RPBE ΔSCF on r2SCAN+rVV10 geometries gives a surface Rh atom (bonded to H and 9 Rh, and to S of the adsorbate; 0.1 Å above the adsorbate-free surface's top heavy atom) beside reacted EtSH (split into C2H5S (on Rh) and H (on Rh)) on adsorbate-free Rh(111) (coverage = 1.01/nm2) (remark: its lab check passed, but had no case like this; other products may be lower) an EB(Rh 3d5/2) (EF = 0, calibrated to one experimental line) of 307.12 eV and a Rh 3d5/2 core-level shift with respect to the substrate line of -0.10 eV.